Ti2TcAl in P4/mmm | r2SCAN meta-GGA | cell volume per atom: 15.5 Å^3/atom
Sr9Ir5O24 in R-3c | r2SCAN meta-GGA | cell volume per atom: 13.8 Å^3/atom